With r²SCAN, we obtain for an In atom (bonded to 6 O; to 5 O without the defect; 2.82 Å from the defect) at interstitial H (charge -1; as a hydroxyl; nearest metals Ga at 2.4 Å, Zn at 2.4 Å, Ga at 2.5 Å, Ga at 2.5 Å and In at 2.8 Å) in amorphous In-Ga-Zn-O (In:Ga:Zn = 1:4:1) (remark: not checked against measurements; a learned potential made the glass; metals trap two of the electrons, and in HSE06 such forms are almost never as stable as charge +1; without the cell's charged background, about 0.2 eV higher per unit of positive charge; with the core hole its sign may differ) an initial-state In 1s binding-energy shift (relative to its element's mean in the defect-free film) of -0.59 eV and an initial-state In 1s binding-energy shift (relative to the same atom without the defect) of -0.15 eV.

With r2SCAN+rVV10, we obtain for the reaction Al(CH3)3(g) → Al(CH3)2* + CH3* (dissociative adsorption; Al(CH3)2 goes to the Sb atom and CH3 to the In atom) at two bonded surface atoms (bare In and bare Sb) on bare InSb(110) (1.80 nm² cell) (remark: not checked against measurements) an adsorption energy before reaction (negative if bound) of -0.80 eV and a reaction energy (from the separated reactants to the product) of -0.75 eV.

Calculations on an O atom (bonded to 2 Ga and 1 Zn; 3.16 Å from the defect) at interstitial H (charge +1; as a hydroxyl; nearest metals Zn at 2.5 Å, In at 2.7 Å, Zn at 2.7 Å, In at 2.8 Å and Ga at 3.1 Å) in amorphous In-Ga-Zn oxide (In:Ga:Zn = 2:3:1) with r²SCAN (remark: not checked against measurements; a learned potential made the glass; includes a lasting rearrangement of the glass; without the cell's charged background, about 0.2 eV higher per unit of positive charge; with the core hole its sign may differ) yield an initial-state O 1s binding-energy shift (relative to its element's mean in the defect-free film) of 0.02 eV and an initial-state O 1s binding-energy shift (relative to the same atom without the defect) of 0.01 eV.

Calculations on one impact of a neutral 50 eV Ar atom on TiN(100) surface without adsorbates (incident at 55° from the normal, on a line that passes 1.00 Å from N at the top and 0.68 Å from Ti 0.2 Å below the top, slab at 0 K) with r2SCAN molecular dynamics (remark: not checked against measurements; one trajectory, not a mean) yield a number of the slab's bonds left broken of 0.00.

With r2SCAN+rVV10//rev-vdW-DF2, we obtain for CH₃CHI adsorbate on Ru(0001) predosed with 1.3 hfac per square nanometre (1.59 nm² cell, hfac: hexafluoroacetylacetonate) (remark: the same calculation in rev-vdW-DF2 missed its lab check on clean surfaces) a formation energy (against CH4(g), HI(g) and H2(g)) of -0.14 eV.

Calculations on the Hf_La–N_O pair in hexagonal La₂O₃ [P-3m1, No. 164] (charge +1, spin 1/2, on the O site with 6 La at a mean 2.73 Å, about C1 symmetry, nucleus: O with 4 La at 2.36 to 2.48 Å, 4.88 Å from the atom with the most spin) with HSE06 (remark: this charge is never the stable one) yield an isotropic ¹⁷O hyperfine coupling a of -4.73 MHz, an axial ¹⁷O hyperfine coupling b (A∥ = a + 2b) of -2.03 MHz, a quadrupole coupling eQVzz/h of ¹⁷O of -0.69 MHz, a field-gradient asymmetry η of 0.54, a net spin on the atom (in its Voronoi cell) of 0.012 electrons and a net s spin on the atom (in its PAW sphere) of 0.001 electrons.

Calculations on the band of the symmetric Co-N stretch of NH bonded to C and two Co (mixed with the motion of the slab's own bonds; one mode per cell) at the reacting site after the step aniline → NHPh* + H* (aniline dissociates at a bond to H) on pristine Co(0001) (0.8 nm² cell) with PBEsol (remark: not checked against measurements; the product may have lower forms) yield an infrared intensity (per cell, field normal to the surface) of 0.2 km/mol.

With HSE06, we obtain for an F-decorated N dangling bond with two Si neighbours near the interface of Si₃N₄ on the polar surfaces of Al₀.₂₅Ga₀.₇₅N (1.8 Å into the amorphous Si3N4 from interface 2, the N face, (000-1), of Al0.25Ga0.75N against Si3N4) (remark: one site in one model; one charge is only metastable; the glass itself may hold the carrier; a lower structure may be missing; a nearby site is lower; a lower state of another sort isn't counted; this method missed its lab check) a transition level above valence band of Al0.25Ga0.75N (0/-1) of 3.99 eV.

Calculations on missing O atom near the interface of a GeO₂ film on Ge(001) (0.4 Å into the amorphous GeO2 from interface 1, at a site bonded to 2 Ge, Fermi level at the VBM of Ge, against O2 molecules) with HSE06 (remark: one site in one model; not converged with the cell's size; not checked against measurements) yield a formation energy (charge +2) of 3.89 eV.

Calculations on Si self-diffusion along the Σ7 (321)[-111] symmetric tilt grain boundary in diamond-cubic Si (charge 0) with PBEsol (remark: not checked against measurements) yield a migration barrier of the Si vacancy (along [-111]) of 2.04 eV, a migration barrier of the Si vacancy (along [1-45]) of 2.04 eV, a migration barrier of the Si self-interstitial (along [-111]) of 0.93 eV and a migration barrier of the Si self-interstitial (along [1-45]) of 1.02 eV.

With LAK on r2SCAN geometries, we obtain for a Ga atom (bonded to 4 O; 3.73 Å from the defect) at an O vacancy (charge +2; the missing O was bonded to 2 In and 2 Zn; nearest metals Zn at 2.2 Å, In at 2.5 Å, Zn at 2.6 Å, In at 2.7 Å and Zn at 3.6 Å) in amorphous In-Ga-Zn-O (In:Ga:Zn = 3:1:1) (remark: such values missed their lab check; a learned potential made the glass) a quadrupole coupling C_Q of ⁷¹Ga of 11.6 MHz.

With r²SCAN, we obtain for W on Ga's site in Ga7AlAs8 [F-43m] (an ordered alloy, on the 4a site with 4 As neighbours at a mean 2.46 Å) a distance from the W atom to its nearest neighbour, As (charge +1) of 2.46 Å, a displacement of the W atom from the lattice site (charge +1) of 0.04 Å, a distance from the W atom to its nearest neighbour, As (charge -1) of 2.42 Å and a displacement of the W atom from the lattice site (charge -1) of 0.00 Å.

With r2SCAN+rVV10, we obtain for a 3-atom Mn cluster on hydroxylated monoclinic HfO₂(-111), with 2.3 terminal OH and 2.3 bridging OH per nm² (unreacted with the surface) (remark: this method missed its lab check) an energy of the heaped or upright form less the flat-lying form of 0.75 eV.

Calculations on an extra Ir atom in hydrogenated amorphous carbon (a-C:H) with 36% H (charge 0, mean over cells) with PBEsol on r2SCAN geometries (remark: not checked against measurements; the glass is a bond-switching model; charge or spin leaves the guest in some cells; a saddle is unconfirmed; a lower path may be missing) yield a barrier to migrate 10 Å from its lowest site of 3.49 eV.

Calculations on the reaction Si-CH3 + H2S → Si-SH + CH4 of one molecule with one Si-CH3 bond in porous organosilicate glass (SiCOH) with two methyl groups to three Si (modelled as Si27C18O45H54) (at one 1.84 Å bond picked as typical, with the attacked Si bonded to O at 1.62, O at 1.62, O at 1.64 and C at 1.84 Å, and the leaving C to H at 1.09, H at 1.09, H at 1.09 and Si at 1.84 Å at angles of 111°, 111° and 111° to the bond, in the product) with r2SCAN+rVV10 (remark: the glass is a bond-switching model) yield a distance from the attacked Si to the molecule's S of 2.12 Å.

Calculations on the band of the antisymmetric Ge-H stretch of GeH3 bonded to Si (4 modes per cell) at the reacting site after the step Ge2H6(g) → GeH3* + GeH3* (at the two atoms of one dimer (bare Si and bare Si)) on otherwise H-covered Si0.5Ge0.5(001)-2×1 (2.5 nm² cell) with PBEsol (remark: the product may have lower forms) yield a mean length of the stretching bonds of 1.537 Å.

Calculations on a surface Ga atom (bonded to 5 O; 1.7 Å below the adsorbate-free surface's top heavy atom) beside reacted HCl (split into Cl (on Ga) and H (on O)) on adsorbate-free β-Ga₂O₃(010) (coverage 0.73 per nm²) with HSE06 ΔSCF on r2SCAN+rVV10 geometries (remark: its lab check passed, but had no case like this; the surface is metastable, as it has a lower form; other products may be lower) yield a core-level Ga 2p3/2 binding-energy shift (relative to the substrate's own line) of 0.09 eV.

With HSE06, we obtain for In_i point defect near the interface of a-HfO₂ on a-In₃GaZn₂O₈ (0.5 Å into the amorphous HfO2 from interface 1, bonded to 5 O at charge +3, bonded to 5 O + 1 Zn at charge +1) (remark: one site in one model; one charge is only metastable; includes a wider rearrangement of the stack; the defect moves or rebonds away from this site; not converged with the cell's size; this method missed its lab check; includes rebonding) a mass-weighted displacement ΔQ between the charge states (+3/+1) of 36.7 amu^½ Å.

With PW6B95-D3(BJ)//ωB97X-D3(BJ), we obtain for the gas-phase ligand-exchange reaction RhCl₃ + SiH₂I₂ → RhCl₂I + SiH₂ClI (remark: not checked against measurements; a ground state's spin is unsure) a reaction enthalpy at 298 K of -78.7 kJ/mol.

Calculations on a parallel-plate capacitor of wurtzite-type Al₀.₆₇Sc₀.₃₃N(0001) with both Mo(110) plates grounded (8 cation planes thick, ordered alloy with zigzag chains of the rarer cation, bcc Mo strained to fit the film, abrupt single-domain model, with Pt in place of the metal of the electrode's first plane at its top interface, polarized toward the top interface) with r2SCAN+rVV10 (remark: not checked against measurements; an electrode reconstructed) yield an out-of-plane polarization in the film's middle as a share of the bulk's of 103 %.

Calculations on a Si vacancy with added H near the interface of SiO2 on 4H-SiC(11-20) (2.3 Å into the 4H-SiC from interface 1) with HSE06 (remark: one site in one model; the passivant doesn't stay bonded at the defect; the defect moves or rebonds away from this site; its rebonding leaves an atom further out short of a bond; its depth differs with its charge) yield a net spin moment (charge state 0) of 1 μB, a length of the H atom's shortest bond, to O (charge state 0) of 0.971 Å, an intrinsic atomic orbital (IAO) charge of the H atom (charge state 0) of 0.39 e and a largest Hirshfeld spin of one atom, on C (charge state 0) of 0.46 μB.

With HSE06 on r2SCAN geometries, we obtain for an In atom (bonded to 6 O; 3.67 Å from the defect) at an O vacancy with one H 3.3 Å away (charge -1; as H on metal; the missing O was bonded to 3 In and 1 Zn; the metals nearest to the vacant site are In at 1.8 Å, In at 1.9 Å, In at 2.0 Å, In at 3.4 Å and In at 3.5 Å) in amorphous In-Zn oxide (In:Zn = 2:1) (remark: such values missed their lab check, which had only other elements; a learned potential made the glass; metals trap two of the electrons, and in HSE06 such forms are almost never as stable as charge +1) a quadrupole coupling C_Q of ¹¹⁵In of -322 MHz.

Calculations on a free-standing 0.85 nm thick (110) film of OsAl [Pm-3m] (4 atomic layers, 300 K, current along [1-10]) with PBEsol + non-self-consistent spin-orbit coupling on rescaled r2SCAN geometries (remark: not checked against measurements) yield a ballistic conductance per width of 9.18 G₀/nm, a ballistic conductance per cross-sectional area of 0.840 ×10¹⁵ S/m², a ratio to the bulk's ballistic conductance per area of 0.672 and a ratio to the bulk's conductivity (at the same constant relaxation time) of 0.471.

With LAK on r2SCAN geometries, we obtain for an In atom (bonded to 5 O and 1 H; to 6 O without the defect; 1.84 Å from the defect) at an O vacancy with one H 4.2 Å away (charge -1; as H on metal; the missing O was bonded to 1 In and 2 Ga; the metals nearest to the vacant site are Zn at 1.7 Å, In at 1.8 Å, In at 2.3 Å, In at 2.4 Å and Ga at 3.5 Å) in amorphous In-Ga-Zn-O (In:Ga:Zn = 4:1:1) (remark: such values missed their lab check, which had only other elements; a learned potential made the glass; metals trap two of the electrons, and in HSE06 such forms are almost never as stable as charge +1) a quadrupole coupling C_Q of ¹¹⁵In of -57 MHz.